Calculations on a Ga atom (bonded to 5 O at 1.88 to 1.97 Å) in amorphous InGaZnO4 (defect-free, quenched sample 7) with LAK on r²SCAN geometries (remark: such values missed their lab check; a learned potential made the glass) yield a C_Q (e²qQ/h) of ⁷¹Ga of 15.3 MHz.